Simulation summary

In0.0625Al0.9375N/Al0.9375Ga0.0625N on GaN(0001) was studied in HSE06 + spin-orbit coupling (remark: this method failed a lab check: barrier for holes), where its E<sub>v</sub>(In<sub>0.0625</sub>Al<sub>0.9375</sub>N) - E<sub>v</sub>(Al<sub>0.9375</sub>Ga<sub>0.0625</sub>N) equals -0.0585 eV.

Within HSE06 + spin-orbit coupling, the Ge<sub>0.90625</sub>Si<sub>0.09375</sub>/ZnS<sub>0.5</sub>Se<sub>0.3125</sub>Te<sub>0.1875</sub> interface, (110) orientation, at the in-plane lattice constant of GaAs is found to have an E<sub>v</sub>(Ge0.90625Si0.09375) - E<sub>v</sub>(ZnS0.5Se0.3125Te0.1875) of 1.37 eV, a theoretical band gap E<sub>g</sub> of Ge0.90625Si0.09375 of 0.745 eV and a theoretical band gap E<sub>g</sub> of ZnS<sub>0.5</sub>Se<sub>0.3125</sub>Te<sub>0.1875</sub> of 2.19 eV.

Within a dielectric-dependent hybrid + spin-orbit coupling, the β-Al0.25In0.25Ga1.5O3/β-Ga1.5Al0.5O3 interface, (−201) orientation, at the in-plane lattice constant of β-Ga1.5Al0.5O3 (remark: this method failed a lab check: barrier for holes) is found to have an E<sub>v</sub>(β-Al0.25In0.25Ga1.5O3) - E<sub>v</sub>(β-Ga1.5Al0.5O3) of 0.142 eV.

Within a dielectric-dependent hybrid + spin-orbit coupling, the β-Al<sub>0.25</sub>In<sub>0.5</sub>Ga<sub>1.25</sub>O<sub>3</sub>/β-Al<sub>0.75</sub>In<sub>0.5</sub>Ga<sub>0.75</sub>O<sub>3</sub> interface, (001) orientation, at the in-plane lattice constant of β-Al<sub>0.25</sub>In<sub>0.5</sub>Ga<sub>1.25</sub>O<sub>3</sub> (remark: this method failed a lab check: barrier for holes) is found to have an E<sub>v</sub>(β-Al<sub>0.25</sub>In<sub>0.5</sub>Ga<sub>1.25</sub>O<sub>3</sub>) - E<sub>v</sub>(β-Al<sub>0.75</sub>In<sub>0.5</sub>Ga<sub>0.75</sub>O<sub>3</sub>) of 0.125 eV.

the ZnSe/Ge<sub>0.96875</sub>Si<sub>0.03125</sub> interface, (110) orientation, at the in-plane lattice constant of GaAs was studied in HSE06 + spin-orbit coupling, where its E<sub>v</sub>(ZnSe) - E<sub>v</sub>(Ge0.96875Si0.03125) equals -1.56 eV, its theoretical band gap E<sub>g</sub> of ZnSe equals 2.32 eV and its theoretical band gap E<sub>g</sub> of Ge0.96875Si0.03125 equals 0.720 eV.

Within a dielectric-dependent hybrid + spin-orbit coupling, the BiScO3/Ag0.5K0.5TaO3 interface, (001) orientation, at the in-plane lattice constant of Ag0.5K0.5TaO3 is found to have an E<sub>v</sub>(BiScO3) - E<sub>v</sub>(Ag0.5K0.5TaO3) of 0.702 eV, a theoretical band gap E<sub>g</sub> of BiScO<sub>3</sub> of 3.58 eV and a theoretical band gap E<sub>g</sub> of Ag0.5K0.5TaO3 of 3.58 eV.

Within a dielectric-dependent hybrid + spin-orbit coupling, the β-AlGa<sub>0.75</sub>In<sub>0.25</sub>O<sub>3</sub>/β-Ga<sub>1.25</sub>Al<sub>0.75</sub>O<sub>3</sub> interface, (−201) orientation, at the in-plane lattice constant of β-Ga<sub>2</sub>O<sub>3</sub> (remark: this method failed a lab check: barrier for holes) is found to have an E<sub>v</sub>(β-AlGa0.75In0.25O3) - E<sub>v</sub>(β-Ga1.25Al0.75O3) of 0.0589 eV.

the Ga<sub>0.75</sub>Al<sub>0.25</sub>N/In<sub>0.25</sub>Al<sub>0.125</sub>Ga<sub>0.625</sub>N interface, (10−10) orientation, at the in-plane lattice constant of ZnO was studied in HSE06 + spin-orbit coupling (remark: this method failed a lab check: barrier for holes), where its E<sub>v</sub>(Ga0.75Al0.25N) - E<sub>v</sub>(In0.25Al0.125Ga0.625N) equals -0.234 eV.

the SrSnO<sub>3</sub>/La<sub>0.5</sub>Bi<sub>0.5</sub>Ga<sub>0.25</sub>Sc<sub>0.75</sub>O<sub>3</sub> interface, (001) orientation, at the in-plane lattice constant of SrSnO<sub>3</sub> was studied in a dielectric-dependent hybrid + spin-orbit coupling, where its E<sub>v</sub>(SrSnO<sub>3</sub>) - E<sub>v</sub>(La<sub>0.5</sub>Bi<sub>0.5</sub>Ga<sub>0.25</sub>Sc<sub>0.75</sub>O<sub>3</sub>) equals -1.35 eV, its theoretical band gap E<sub>g</sub> of SrSnO<sub>3</sub> equals 4.28 eV and its theoretical band gap E<sub>g</sub> of La<sub>0.5</sub>Bi<sub>0.5</sub>Ga<sub>0.25</sub>Sc<sub>0.75</sub>O<sub>3</sub> equals 3.83 eV.

Within a dielectric-dependent hybrid + spin-orbit coupling, the Ca<sub>0.5</sub>Sr<sub>0.5</sub>SnO<sub>3</sub>/SrZrO<sub>3</sub> interface, (001) orientation, at the in-plane lattice constant of NdScO<sub>3</sub> is found to have an E<sub>v</sub>(Ca0.5Sr0.5SnO3) - E<sub>v</sub>(SrZrO3) of -0.188 eV, a theoretical band gap E<sub>g</sub> of Ca0.5Sr0.5SnO3 of 4.56 eV and a theoretical band gap E<sub>g</sub> of SrZrO<sub>3</sub> of 5.88 eV.

β-Ga2O3/β-AlIn0.25Ga0.75O3 on β-AlIn0.25Ga0.75O3(010) was studied in a dielectric-dependent hybrid + spin-orbit coupling (remark: this method failed a lab check: barrier for holes), where its E<sub>v</sub>(β-Ga<sub>2</sub>O<sub>3</sub>) - E<sub>v</sub>(β-AlIn<sub>0.25</sub>Ga<sub>0.75</sub>O<sub>3</sub>) equals 0.0606 eV.

the β-AlGaO<sub>3</sub>/β-Ga<sub>1.75</sub>Al<sub>0.25</sub>O<sub>3</sub> interface, (−201) orientation, at the in-plane lattice constant of β-Ga<sub>2</sub>O<sub>3</sub> was studied in a dielectric-dependent hybrid + spin-orbit coupling (remark: this method failed a lab check: barrier for holes), where its E<sub>v</sub>(β-AlGaO3) - E<sub>v</sub>(β-Ga1.75Al0.25O3) equals -0.147 eV.

ZnSe/Ge on MgS(110) was studied in HSE06 + spin-orbit coupling, where its E<sub>v</sub>(ZnSe) - E<sub>v</sub>(Ge) equals -1.56 eV, its theoretical band gap E<sub>g</sub> of ZnSe equals 2.32 eV and its theoretical band gap E<sub>g</sub> of Ge equals 0.713 eV. Measurements on the interface of Ge with ZnSe find a valence band offset of 1.53 eV (Ge's edge is the higher, film, (110) face, Ge grown epitaxially on ZnSe).

the ZnTe<sub>0.5625</sub>S<sub>0.4375</sub>/GaAs interface, (110) orientation, at the in-plane lattice constant of GaAs was studied in HSE06 + spin-orbit coupling, where its E<sub>v</sub>(ZnTe0.5625S0.4375) - E<sub>v</sub>(GaAs) equals -0.323 eV, its theoretical band gap E<sub>g</sub> of ZnTe0.5625S0.4375 equals 2.04 eV and its theoretical band gap E<sub>g</sub> of GaAs equals 1.30 eV.

Within HSE06 + spin-orbit coupling, ZnSe/Al0.9375Ga0.0625As on Ge(110) is found to have an E<sub>v</sub>(ZnSe) - E<sub>v</sub>(Al<sub>0.9375</sub>Ga<sub>0.0625</sub>As) of -0.541 eV, a theoretical band gap E<sub>g</sub> of ZnSe of 2.32 eV and a theoretical band gap E<sub>g</sub> of Al<sub>0.9375</sub>Ga<sub>0.0625</sub>As of 1.96 eV.

the Ga<sub>0.8125</sub>Al<sub>0.1875</sub>N/Ga<sub>0.25</sub>Al<sub>0.75</sub>N interface, (0001) orientation, at the in-plane lattice constant of GaN was studied in HSE06 + spin-orbit coupling (remark: this method failed a lab check: barrier for holes), where its E<sub>v</sub>(Ga0.8125Al0.1875N) - E<sub>v</sub>(Ga0.25Al0.75N) equals 0.278 eV.